HSE06 on r2SCAN geometries predicts that an In atom (with a share of the trapped electrons; neighbours O at 2.12, 2.27 and 2.35 Å; nearest metal Zn at 3.06 Å; 4.08 Å from the defect) at interstitial H (charge -1; as a hydroxyl; nearest metals Ga at 2.4 Å, Zn at 2.8 Å, In at 2.9 Å, Ga at 3.0 Å and Ga at 3.2 Å) in amorphous InGaZnO4 of low density (5.24 g/cm³) (remark: such values missed their lab check, which had only other elements; a learned potential made the glass; it may ionize in a larger cell; metals trap two of the electrons, and in HSE06 such forms are almost never as stable as charge +1; includes a lasting rearrangement of the glass) has a ¹¹⁵In quadrupolar coupling constant C_Q of -336 MHz and a quadrupolar asymmetry parameter ηQ of 0.60.